According to r²SCAN+rVV10, Ag2CdSiSe3S (space group Cm) has a bulk modulus of 55 GPa.
At the r²SCAN level, SrZnAl (space group C2/m) shows a bulk modulus of 40 GPa.
At the r²SCAN level, Zr6OS (space group R-3) shows a bulk modulus of 122 GPa.
At the r²SCAN+rVV10 level, Sn5Se6 (space group C2/m) shows a bulk modulus of 46 GPa.
At the r²SCAN level, Sc3Ni2Ru (space group P4/mmm) shows a bulk modulus of 126 GPa.
According to r²SCAN+U, Sr2CoF6 (space group P21/c) has a bulk modulus of 44 GPa.
According to r²SCAN, BaCaZn2Sn2 (space group P-3m1) has a bulk modulus of 42 GPa.
According to r²SCAN+rVV10, Zr2CBi2 (space group R-3m) has a bulk modulus of 58 GPa.